K2Zr(IO3)6 (R-3) | r2SCAN | closest I–O contact distance: 1.81 angstrom | closest Zr–O contact distance: 2.08 angstrom | closest K–O contact distance: 2.88 angstrom
triclinic C10H14O5 (P-1) | r²SCAN+rVV10 | closest C–H contact distance: 1.08 angstrom | closest C–O contact distance: 1.22 angstrom | shortest C–C bond length: 1.33 angstrom
monoclinic C6H4CsNO3 (P2_1/c) | r²SCAN+rVV10 | closest N–H contact distance: 1.03 angstrom | closest C–H contact distance: 1.08 angstrom | closest C–O contact distance: 1.25 angstrom | closest C–N contact distance: 1.36 angstrom | closest Cs–O contact distance: 2.90 angstrom
monoclinic Ca3Mn5Cl16 (Cm) | r²SCAN+U+rVV10 | closest Mn–Cl contact distance: 2.52 angstrom | closest Ca–Cl contact distance: 2.68 angstrom
orthorhombic ScCoAl2 (Cmcm) | r2SCAN | closest Co–Al contact distance: 2.42 angstrom | closest Sc–Co contact distance: 2.58 angstrom
C7H13NO2S2 (P21) | r²SCAN+rVV10 | closest H–O contact distance: 1.04 angstrom | closest C–H contact distance: 1.08 angstrom | closest C–O contact distance: 1.22 angstrom | closest C–N contact distance: 1.46 angstrom | closest C–S contact distance: 1.80 angstrom
Ba3CdPu2O9 (P-3m1) | r2SCAN | closest Pu–O contact distance: 2.07 angstrom | closest Cd–O contact distance: 2.26 angstrom | closest Ba–O contact distance: 2.98 angstrom
monoclinic CdGaCl5 (C2/c) | r²SCAN+rVV10 | closest Ga–Cl contact distance: 2.18 angstrom | closest Cd–Cl contact distance: 2.50 angstrom
trigonal Cs3NaSc2Cl9 (P-3m1) | r²SCAN+rVV10 | closest Sc–Cl contact distance: 2.49 angstrom | closest Na–Cl contact distance: 2.71 angstrom | closest Cs–Cl contact distance: 3.61 angstrom
orthorhombic Ca3Au (Pnma) | r2SCAN | closest Ca–Au contact distance: 2.95 angstrom
C12H13NOS (P21) | r²SCAN+rVV10 | closest C–H contact distance: 1.08 angstrom | closest C–O contact distance: 1.21 angstrom | closest C–N contact distance: 1.36 angstrom | shortest C–C bond length: 1.39 angstrom | closest C–S contact distance: 1.64 angstrom
monoclinic TlTbP2Se6 (P2_1) | r²SCAN+rVV10 | closest P–Se contact distance: 2.13 angstrom | closest Tb–Se contact distance: 2.97 angstrom | closest Tl–Se contact distance: 3.22 angstrom
monoclinic SrPbBr4 (C2/m) | r²SCAN+rVV10 | closest Pb–Br contact distance: 3.03 angstrom | closest Sr–Br contact distance: 3.04 angstrom
lithium-intercalated graphite (LiC6) | r2SCAN | shortest C–C bond length: 1.43 angstrom | closest Li–C contact distance: 2.33 angstrom
TlLuGeSe3 (P21/m) | r²SCAN+rVV10 | closest Ge–Se contact distance: 2.47 angstrom | closest Lu–Se contact distance: 2.76 angstrom | closest Tl–Se contact distance: 3.20 angstrom
triclinic Rb2Cu3Br8 (P-1) | r²SCAN+rVV10 | closest Cu–Br contact distance: 2.39 angstrom | closest Rb–Br contact distance: 3.37 angstrom
monoclinic NaLu(SeO4)2 (C2/m) | r2SCAN | closest Se–O contact distance: 1.60 angstrom | closest Lu–O contact distance: 2.17 angstrom | closest Na–O contact distance: 2.35 angstrom
Bi5Sb2O12 (C2/m) | r2SCAN | closest Sb–O contact distance: 2.01 angstrom | closest Bi–O contact distance: 2.23 angstrom
orthorhombic Mn3NiRh4 (Pmmm) | r2SCAN | closest Mn–Rh contact distance: 2.58 angstrom | closest Ni–Rh contact distance: 2.61 angstrom
orthorhombic Ba2Pd2Zn (Immm) | r2SCAN | closest Pd–Zn contact distance: 2.66 angstrom | closest Ba–Pd contact distance: 3.34 angstrom
tetragonal TiV2Ni9 (P4/mmm) | r2SCAN | shortest Ni–Ni bond length: 2.49 angstrom | closest V–Ni contact distance: 2.49 angstrom | closest Ti–Ni contact distance: 2.51 angstrom
Th2Pt3CuAl4 (P-4m2) | r2SCAN | closest Pt–Al contact distance: 2.48 angstrom | closest Cu–Al contact distance: 2.49 angstrom | closest Th–Pt contact distance: 3.27 angstrom
YIrCu4 (F-43m) | r2SCAN | shortest Cu–Cu bond length: 2.44 angstrom | closest Ir–Cu contact distance: 2.88 angstrom | closest Y–Cu contact distance: 2.89 angstrom
monoclinic strontium magnesium tungstate (C2/m) | r2SCAN | closest W–O contact distance: 1.92 angstrom | closest Mg–O contact distance: 2.06 angstrom | closest Sr–O contact distance: 2.55 angstrom
GdYAl6 (P-6m2) | r2SCAN | shortest Al–Al bond length: 2.73 angstrom | closest Y–Al contact distance: 3.08 angstrom | closest Gd–Al contact distance: 3.09 angstrom
LaFeC2 (Cc) | r2SCAN | shortest C–C bond length: 1.40 angstrom | closest Fe–C contact distance: 1.98 angstrom | closest La–C contact distance: 2.74 angstrom
DyPtF7 (P21/c) | r2SCAN | closest Pt–F contact distance: 1.93 angstrom | closest Dy–F contact distance: 2.16 angstrom
monoclinic Sc2Ir2Ga3Al (Cm) | r2SCAN | closest Ir–Al contact distance: 2.50 angstrom | closest Ir–Ga contact distance: 2.53 angstrom | closest Sc–Ir contact distance: 2.71 angstrom
tetragonal Sc5Co2Cu (I4/mcm) | r2SCAN | closest Sc–Co contact distance: 2.62 angstrom | closest Sc–Cu contact distance: 2.91 angstrom
CaCu2O3 (Cmmm) | r2SCAN | closest Cu–O contact distance: 1.89 angstrom | closest Ca–O contact distance: 2.48 angstrom
rhombohedral K2BiCu3F12 (R-3m) | r2SCAN | closest Cu–F contact distance: 1.89 angstrom | closest Bi–F contact distance: 2.41 angstrom | closest K–F contact distance: 2.60 angstrom
cubic HfZrFeIr (F-43m) | r2SCAN | closest Hf–Fe contact distance: 2.80 angstrom | closest Zr–Fe contact distance: 2.80 angstrom | closest Zr–Ir contact distance: 2.80 angstrom